Simulation summary

When Lu2Ti2O7 (space group C2/m) (+1.5% uniaxial strain along [001]) is calculated with r²SCAN, the average volume per atom is 14.3 Å^3/atom.
When InGa5Te3Se3 (space group No. 8) (under uniaxial strain of -2% in the [010] direction) is calculated with HSE06+D3(BJ), the average volume per atom is 26.5 Å^3/atom.
When Sc3Ag2Zn3 (space group No. 189) is calculated with HSE06, the average volume per atom is 19.4 Å^3/atom.
We ran PET-OMAD-S (machine-learned potential) on NaBaAs (space group P-6m2) and found that its average volume per atom is 30.2 Å^3/atom.